Simulation summary

| formula | space group | functional | heat of formation [eV atom⁻¹] |
|---|---|---|---|
| Ag3CuI4 | P-43m | DFT-PBEsol | -0.33 |
| InCu2Ag | P-6m2 | DFT-PBEsol | 0.22 |